TiMoGe2 [Imm2]
functional: DFT (PBEsol)
bulk modulus: 165 GPa

Nb4Cu [C2/m]
functional: DFT (r2SCAN)
remark: without LO-TO splitting
highest zone-center phonon frequency: 209 cm⁻¹